formula  symmetry  method  remark  highest optical phonon frequency at Γ [cm⁻¹]
VCo3Si4  R3, No. 146  DFT (PBEsol)  without LO-TO splitting  458